{"compound": "orthorhombic dysprosium(III) sulfide (Dy2S3)", "space_group": "Pnma", "system": "T = 600 K", "method": "r²SCAN", "size of cubic forces relative to harmonic forces in per cent for classical thermal motion": 22, "percent of heat-carrying phonon scattering due to four-phonon processes": 10, "percentage contribution of tunneling to thermal conductivity": 15}
{"compound": "monoclinic NaCaSiO4H", "space_group": "P21", "method": "r²SCAN", "remark": "signs depend on the cell's orientation", "piezoelectric strain coefficient d34 [pC/N]": 0.7, "piezoelectric strain coefficient d36 [pC/N]": 1.6}
{"compound": "monoclinic cobalt metaborate (CoB2O4)", "space_group": "C2/c", "system": "T = 600 K", "method": "r2SCAN+U", "50% quantile of the κ_L-weighted phonon frequency distribution [cm^-1]": 128, "90% quantile of the κ_L-weighted phonon frequency distribution [cm^-1]": 673}
{"compound": "Mo3S4", "space_group": "R-3", "method": "r²SCAN", "maximum phonon frequency [cm^-1]": 407, "average phonon frequency [cm^-1]": 249, "Debye temperature θ_D from the average phonon frequency [K]": 477, "widest phononic band gap [cm^-1]": 27, "zero-point energy correction [meV per atom]": 46.2, "specific heat capacity at constant volume c_V (T = 298 K) [kJ/(kg K)]": 0.367}
{"compound": "monoclinic Cr2NiSe4", "space_group": "C2/m", "method": "r²SCAN", "remark": "without LO-TO splitting", "highest Γ-point phonon frequency [cm^-1]": 293}
{"compound": "tetragonal Al3Ru2", "space_group": "I4/mmm", "method": "r²SCAN", "average on-site force constant of Ru [N/m]": 235, "average on-site force constant of Al [N/m]": 161}
{"compound": "tetragonal holmium orthoarsenate (HoAsO4)", "space_group": "I41/amd", "system": "T = 300 K", "method": "r²SCAN", "median mean free path Λ of thermal energy carriers [nm]": 52, "κ-weighted median phonon speed [km/s]": 3.1, "τ_median of heat-conducting phonons [ps]": 16}
{"compound": "hexagonal PbCuTb", "space_group": "P63mc", "method": "HSE", "undoped Seebeck coefficient at 300 K [μV K⁻¹]": -11, "undoped Seebeck coefficient at 600 K [μV K⁻¹]": -20, "undoped Seebeck coefficient at 900 K [μV K⁻¹]": -26}
{"compound": "tetragonal Mo2LaRbO8", "space_group": "P4/nnc", "method": "r²SCAN", "rms vibrational amplitude of rubidium along a single axis at T = 0 K [Å]": 0.054, "rms vibrational amplitude of lanthanum along a single axis at T = 0 K [Å]": 0.034, "rms vibrational amplitude of molybdenum along a single axis at T = 0 K [Å]": 0.037, "rms vibrational amplitude of oxygen along a single axis at T = 0 K [Å]": 0.065}
{"compound": "trigonal Bi4Y2S9", "space_group": "P-3c1", "method": "r2SCAN+rVV10", "root mean square atomic displacement (Y, ∥ c, 298 K) [Å]": 0.103, "r.m.s. amplitude of thermal vibration of Y transverse to the c-axis at T = 298 K [Å]": 0.103, "root mean square atomic displacement (Bi, ∥ c, 298 K) [Å]": 0.112, "r.m.s. amplitude of thermal vibration of Bi transverse to the c-axis at T = 298 K [Å]": 0.115, "root mean square atomic displacement (S, ∥ c, 298 K) [Å]": 0.119, "r.m.s. amplitude of thermal vibration of S transverse to the c-axis at T = 298 K [Å]": 0.113}
{"compound": "hexagonal V2Ca3O3S4", "space_group": "P63", "method": "r²SCAN", "vibrational Helmholtz free energy at 50 K [meV per atom]": 50, "vibrational Helmholtz free energy at 100 K [meV per atom]": 48, "vibrational Helmholtz free energy at 200 K [meV per atom]": 34, "vibrational Helmholtz free energy at 298 K [meV per atom]": 12, "vibrational Helmholtz free energy at 600 K [meV per atom]": -97, "vibrational Helmholtz free energy at 1000 K [meV per atom]": -298}
{"compound": "rhombohedral RhBi2AgO6", "space_group": "R3", "method": "HSE06 + spin-orbit coupling", "intrinsic conductivity per unit relaxation time (σ/τ) at T = 600 K [×10¹⁸ per Ω m s]": 0.0044, "intrinsic conductivity per unit relaxation time (σ/τ) at T = 900 K [×10¹⁸ per Ω m s]": 0.12}